First-principles data

Crystal & Space group & Case & Theory & Remark & Result \\
\hline
Ca$_{4}$Ba$_{2}$Ge$_{3}$N$_{4}$ & #68 & - & a learned potential, on a structure that the potential relaxed and DFT didn't & - & volume after relaxation with a machine-learning interatomic potential instead of DFT 22.68 A^3/atom; formation energy from a machine-learning potential on its own relaxed structure without DFT relaxation -0.738 eV atom⁻¹; ML-potential decomposition energy (negative if stable, structure relaxed by the potential and not by DFT) 103 meV per atom \\
Co$_{2}$KS$_{2}$ & #139 & - & DFT-r2SCAN & - & density ρ 3.98 g/cm3; ΔE vs. competing phases 17 meV per atom; cohesive energy (E$_{coh}$) 3.98 eV atom⁻¹; total density of states (TDOS) at E$_{F}$ 0.37 per eV per atom \\
CsICl2 & P63/mmc & - & the Bethe-Salpeter equation (on r²SCAN's bands) & - & BSE binding energy of the lowest singlet exciton 1.905 eV; E(S$_{1}$) − E(T$_{1}$) 572.9 meV; oscillator strength of the first bright exciton along its strongest polarization direction 0.2 per nm³; total oscillator strength of the first bright excitonic transition 0.17 per nm³; energy of the first non-dark singlet exciton relative to the lowest singlet 1209 meV; E(first bright exciton) − E(S$_{1}$) 1209 meV \\
Sc3Zr5N & P3m1 & - & DFT-r2SCAN & the magnetic order is undecided & magnetic moment 0.16 Bohr magnetons per atom \\
Al$_{2}$Yb$_{2}$O$_{5}$ & #62 & - & DFT-HSE06 & - & theoretical minimum direct band gap 1.08 eV \\
ZnCdHg$_{2}$Se$_{4}$ & #111 & - & r²SCAN+rVV10 & - & density ρ 6.87 g/cm3; ΔE vs. competing phases 23 meV per atom; cohesive energy (E$_{coh}$) 2.41 eV atom⁻¹ \\
In4BiTe2 & I41/amd & - & r²SCAN+rVV10 & - & density ρ 6.77 g/cm3; ΔE vs. competing phases 124 meV per atom; cohesive energy (E$_{coh}$) 2.73 eV atom⁻¹; total density of states (TDOS) at E$_{F}$ 0.43 per eV per atom \\
Ga$_{2}$La$_{2}$PbBaO$_{8}$(101) surface & #4 & - & DFT-r2SCAN & - & γ$_{surf}$ 0.97 J/m² \\
Y$_{2}$Lu$_{2}$Ba$_{3}$O$_{9}$ & #146 & - & DFT-HSE06 & - & theoretical bandgap energy 5.13 eV \\
In$_{2}$La$_{5}$Ca & #139 & - & DFT-r2SCAN & - & density ρ 6.11 g/cm3; cohesive energy (E$_{coh}$) 3.67 eV atom⁻¹; total density of states (TDOS) at E$_{F}$ 1.088 per eV per atom \\
V$_{2}$Hg$_{3}$O$_{6}$ & #12 & - & an optimally tuned hybrid (PBE-based, with a spin-orbit correction) & - & theoretical direct–fundamental bandgap difference (optimally tuned hybrid functional) 0.38 eV \\
Bi$_{11}$La$_{13}$O$_{24}$Se$_{12}$(311) surface & #38 & - & DFT-r2SCAN & - & γ$_{surf}$ 0.81 J/m² \\
CoLiK$_{2}$H$_{6}$ & #164 & - & r²SCAN+rVV10 & - & bulk modulus B 21 GPa \\
Hg$_{3}$TeI$_{4}$ & #9 & - & r²SCAN+rVV10 & - & formation energy from the elements -0.29 eV atom⁻¹ \\
Nb$_{4}$MgO$_{10}$ & #1 & - & DFT-r2SCAN & - & density ρ 5.21 g/cm3; ΔE vs. competing phases 73 meV per atom; cohesive energy (E$_{coh}$) 6.54 eV atom⁻¹ \\
Al$_{2}$Ga$_{2}$Au$_{3}$CuTe$_{8}$ & #81 & temperature: 600, bands: hse06, doping: 19 & Boltzmann transport at a constant relaxation time (r²SCAN's bands fitted to HSE06's, with spin-orbit coupling) & - & Seebeck coefficient at 600 K and a hole concentration of 10¹⁹ cm⁻³ in the constant relaxation time approximation 341 uV/K; conductivity effective mass m*$_{c}$ for 10¹⁹ cm⁻³ p-type doping at 600 K 0.52 m_e; Fermi surface complexity factor at a hole concentration of 10¹⁹ cm⁻³ and 600 K 1.6; peak thermoelectric power factor (PF) for holes at 600 K with a constant relaxation time of 10 fs 14.7 μW/(cm K²); p-type PF_max (best axis, 600 K, τ = 10 fs) 15.7 μW/(cm K²); p-type PF_best/PF_worst at 600 K and the optimal doping for the best axis 1.3 \\